DFT results

crystal, case, method, remark, standard Gibbs energy change at 25 °C [kJ/mol]
"the aqueous conversion of [MgF(H2O)5]⁺ (octahedral, singlet) to [MgF(H2O)4]⁺ (trigonal bipyramidal, singlet)", balanced by liquid water, LC-ωPBE-D3(BJ)/SMD//B3LYP-D4 with no outer waters, not checked against measurements, 6.1
"aqueous conversion of [MoO2(C9H6NO)(OH)(H2O)] (distorted octahedral, singlet, ligand bound by 1 phenolic O and 1 ring N) to [MoO2(C9H6NO)(OH)] (trigonal bipyramidal, singlet, ligand bound by 1 phenolic O and 1 ring N)", "balanced by liquid water; ligand, in any protonation state: 8-hydroxyquinolinate", LC-ωPBE-D3(BJ)/SMD//B3LYP-D4 with no outer waters, not checked against measurements, -2.6
"aqueous conversion of [Ce(OH)2(H2O)5]⁺ (distorted capped trigonal prismatic, doublet) to [Ce(OH)2(H2O)3]⁺ (square pyramidal, doublet)", any H2O consumed or released counted as liquid water, LC-ωPBE-D3(BJ)/SMD//B3LYP-D4 with no outer waters, not checked against measurements, -7.5
"aqueous conversion of [MoO2(C6H5O2)(OH)(H2O)] (distorted octahedral, singlet, ligand bound by 1 phenolic O and 1 phenolic OH, protonated at coordinated phenolic O) to [MoO2(C6H5O2)(OH)(H2O)2] (octahedral, singlet, ligand bound by 1 phenolic O, protonated at phenolic O)", "balanced by liquid water; ligand, in any protonation state: catecholate", PBE0-D3(BJ)/SMD//B3LYP-D4 with no outer waters, not checked against measurements, 18.9
"aqueous conversion of [Y(C2O4)(H2O)7]⁺ (tricapped trigonal prismatic, singlet, ligand bound by 2 carboxyl O) to [Y(C2O4)(H2O)6]⁺ (square antiprismatic, singlet, ligand bound by 2 carboxyl O)", "balanced by liquid water; ligand, in any protonation state: oxalate", LC-ωPBE-D3(BJ)/SMD//B3LYP-D4 with no outer waters, not checked against measurements, -23.4
"aqueous conversion of [In(C4H4O5)(H2O)3]⁺ (octahedral, singlet, ligand bound by 1 alcohol OH and 2 carboxyl O, protonated at coordinated alcohol O) to [In(C4H4O5)(H2O)4]⁺ (pentagonal bipyramidal, singlet, ligand bound by 1 alcohol OH and 2 carboxyl O, protonated at coordinated alcohol O)", "balanced by liquid water; ligand, in any protonation state: L-malate", ωB97M-V/SMD//B3LYP-D4 with no outer waters, not checked against measurements, 9.7
"aqueous conversion of [Ru(C2H5O7P2)(H2O)4] (octahedral, doublet, ligand bound by 2 phosphoryl O, protonated at alcohol O and phosphoryl O) to [Ru(C2H6O7P2)(OH)(H2O)3] (octahedral, doublet, ligand bound by 2 phosphoryl O, protonated at alcohol O and phosphoryl O ×2)", "balanced by liquid water; ligand, in any protonation state: 1-hydroxyethane-1,1-diphosphonate", r2SCAN-D4/SMD//B3LYP-D4 with no outer waters, not checked against measurements, 5.3
"aqueous conversion of [Cu(C2H3N3)(H2O)2]⁺ (T-shaped, singlet, ligand bound by 1 ring N, protonated at ring N) to [Cu(C2H3N3)(H2O)]⁺ (linear, singlet, ligand bound by 1 ring N, protonated at ring N)", "balanced by liquid water; ligand, in any protonation state: 1,2,3-triazole", r2SCAN-D4/SMD//B3LYP-D4 with no outer waters, not checked against measurements, 3.0